{"compound": "DyNiGa2", "space_group": "Cmcm", "system": "(010) surface, no spin", "method": "r2SCAN", "electron work function [eV]": 2.94}